Calculated properties

formula; space group; case; functional; remark; result
Mg3Pd4Pb2; P-3m1; -; LAK; doubtful: it includes the strain energy of another functional's geometry; ΔE_f -0.32 eV/atom
Al₄Cu₃La₂Mg; P4̄m2; under biaxial strain of -1.2% in the (100) plane; PBEsol; -; "density of states within about 0.2 eV of the Fermi energy 0.686 states/eV per atom; ΔE vs. the undeformed cell 1.707 meV atom⁻¹; half-trace of the in-plane stress tensor (compression negative) -1.377 GPa"